Simulation summary

Compound; Space group; Case; Functional; Remark; Result; experiment
Al2 C3 N6; R3̄c; -; DFT-LDA; -; orientationally averaged effective hole mass (harmonic average) 1.373 m_e; -
Cs1 In1 S2; C2/c; with the lattice vectors of CsGaS₂; r2SCAN meta-GGA; -; "average distance from each atom to its closest neighbor 2.728 angstrom; average distance from the In site to its 4 nearest neighbors 2.462 angstrom"; -
KCa2TaO5; Immm; -; DFT-LDA; doubtful; orientationally averaged effective hole mass (harmonic average) 1.808 m_e; -
Ca3Sr3As4P2; P-62m; on the lattice of Ba3Sr3As4P2; r2SCAN meta-GGA; doubtful: the gap is so narrow that the bands may be crossed or inverted; calculated band gap E_g 0.0 eV; -
WO3; Pm-3m; +6.75% shear strain between [001] and [110]; DFT-LDA; without LO-TO splitting; highest Γ-point phonon frequency 647 1/cm; -
F2 O6 P2 Ti1; P3̄m1; biaxial ε_∥ = +0.75%, (0001) plane; HSE06+D3; -; lowest zone-centre optic mode frequency (negative when imaginary) 39.28 1/cm; -
Al1 Cs1 Te2; Ama2; -; DFT (PBEsol); doubtful; orientationally averaged effective hole mass (harmonic average) 1.012 m_e; -
InGa2Al2As5; I-4m2; -; DFT-LDA; -; E_f -0.4 eV atom⁻¹; -
ordered LaInTe₀.₅Se₁.₅; Pm; -; r2SCAN meta-GGA; -; E_f -1.5 eV atom⁻¹; -
Br4 Hg1 V1; C2/m; -; r2SCAN+D3(BJ); not the ground state; "volumetric mass density 5.699 g/cm³; average distance from each atom to its closest neighbor 2.662 angstrom; unit-cell parameter a 14.05 angstrom; lattice constant b 3.891 angstrom; c lattice constant 6.957 angstrom; angle β between the conventional lattice vectors a and c 119.0 degrees"; -
As1 Au1 Te4; C2/m; -; PET-OMat-S (machine-learned potential); -; lowest zone-centre optic mode frequency (negative when imaginary) 33.07 1/cm; -
N4 Nb2 Ti1 W1; P3m1; -; PET-OMAD-S (machine-learned potential); -; average volume per atom 10 Å³/atom; -
β-GaN; -; shear strain of +2.4% between the [110] and [001] directions; TASK; -; calculated band gap E_g 2.8 eV; unstrained GaN (zincblende, F-43m): band gap = 3.3 eV (low temperature)
Cl2 F1 Rb1; P4/mmm; uniaxial strain ε = -0.5% along [100]; r2SCAN meta-GGA; -; average volume per atom 27 Å³/atom; -
B3 In2 N5; I4̄m2; 2 GPa; r2SCAN+D3(BJ); -; calculated band gap E_g 0.9 eV; -
Sc2AlN3; P2/m; -; optPBE-vdW; -; electron effective mass m* 0.25 m_e; -
ordered Mg₀.₅Cd₀.₅Se₀.₅S₀.₅; Pmm2; (001) in-plane biaxial strain of -2.25%, no out-of-plane cell relaxation; DFT (PBEsol); -; calculated band gap E_g 0.7 eV; -
MnSn; P213; -; HISS; -; "electronic density of states near the Fermi level (within about 0.2 eV) 0.423 states/eV per atom; spin polarization ratio near the Fermi energy -23.76 %; largest atomic spin magnetic moment 4.466 Bohr magnetons"; -
Cl4 O4 Sc3 V1; Fmm2; -; r2SCAN+D3(BJ); -; average distance from V to its 4 nearest neighbors 2.052 angstrom; -
Cd2 Rb2 S4 Sr1; C2/m; biaxial ε_∥ = -1%, (001) plane; DD-RSH-CAM; -; calculated band gap E_g 3.7 eV; -
Ge1 Si5; I4̄m2; 3 GPa; vdW-DF3-opt2; -; average volume per atom 20 Å³/atom; -
Ru1 Ti5; P4/mmm; -; r2SCAN meta-GGA; -; electrical resistivity at 300 K 57 μΩ·cm; -
Al1 Mn5; P4/mmm; -; DFT-LDA; doubtful; net spin moment 0.3 μ_B/atom; -
Mo1 Ni2 P2; P3̄m1; -; PBEsol+DMFT; -; "largest local d moment surviving at long times in the paramagnet 0.204 Bohr magnetons; maximum instantaneous local moment of a d shell 1.807 Bohr magnetons; m*/m_band 1.236"; -
Ir1 P1 Se1; P2₁3; -; vdW-DF2; -; "orientationally averaged effective hole mass (harmonic average) 0.666 m_e; polycrystalline shear modulus in the Voigt-Reuss-Hill approximation 91.80 GPa; VRH-averaged elastic modulus E 223.4 GPa; C11 290.8 GPa; C12 51.76 GPa"; -
Ga1 Li3; Fm3̄m; 3 GPa; BEEF-vdW; -; "electronic density of states near the Fermi level (within about 0.2 eV) 0.375 states/eV per atom; mean Fermi speed 8.383 10⁵ m/s"; -
Ga3 N1 Sb2; Pmm2; with the lattice vectors of Ga₃NAs₂; TASK; -; electronic density of states near the Fermi level (within about 0.4 eV) 0.120 states/eV per atom; -
MnAu2; Immm; on the lattice of MnPt2; MACE-MPA-0 (machine-learned potential); -; lowest zone-centre optic mode frequency (negative when imaginary) 97.97 1/cm; -
ordered Ca₃In₀.₅Ga₀.₅O; Fm3̄m; -; DFT-LDA; -; electronic density of states near the Fermi level (within about 0.4 eV) 0.579 states/eV per atom; -
Cu1 Ge1 In2 Sr1; I4mm; with the lattice vectors of SrAuIn₂Ge; DFT (PBEsol); -; electronic density of states near the Fermi level (within about 0.2 eV) 0.243 states/eV per atom; -
Li3 P1 Se4; P4̄3m; -; r2SCAN meta-GGA; -; "Tr(κ_L)/3 at 300 K 1.537 W m⁻¹ K⁻¹; average κ_L at 300 K (isotopically pure) 1.559 W m⁻¹ K⁻¹"; -
Al2 Se1 Sn1; I4̄2d; -; DFT (PBEsol); doubtful; "mean clamped-ion dielectric constant 13.68; orientationally averaged refractive index in the long-wavelength limit 3.699"; -